Calculated properties

AgYSn₂ (space group P4/mmm), constrained to the MgYSn₂ lattice / r2SCAN meta-GGA (remark: doubtful) / mean Fermi velocity 6.825 10⁵ m/s
LaInS₂ (space group R3̄m) / GGA-PBEsol / elastic constant C11 47.57 GPa / elastic constant C12 16.77 GPa / elastic constant C13 20.81 GPa / elastic constant C33 102.2 GPa / elastic constant C44 -1.75 GPa